Computed values

According to PET-OMat-S (machine-learned potential), Ru3WGe4 (R3) has a volume of 15 Å³/atom.
At the HSE06 level, Zr5C4O (R-3m, rhombohedral) shows a volume of 13 Å³/atom.
At the HSE06 level, Hg4PbS3Te2 (I4/mmm, tetragonal) shows a density of states within about 0.2 eV of the Fermi level of 0.241 states/eV per atom.
According to SevenNet-0 (machine-learned potential), KSbSe2 (P4/mbm, tetragonal) has an elastic constant C44 of 1.44 GPa and a Poisson's ratio (Hill average) of 0.360.
According to MACE-MPA-0 (machine-learned potential), Sn5MgSe6 (C2/m, monoclinic) has an energy of formation of -0.5 eV/atom.
At the RPA@r2SCAN level, Mg2TaO3 (P-3m1) shows an energy of formation of -2.5 eV/atom.
According to LDA, NiCo3Hf2Si4 (P-4m2, tetragonal) has an elastic Debye temperature of 485.7 K.
At the PBEsol level, AlNaS2 (R-3m, rhombohedral) (fixed AgAlS2 cell) shows a hole mass (harmonic mean over directions) of 0.752 m_e.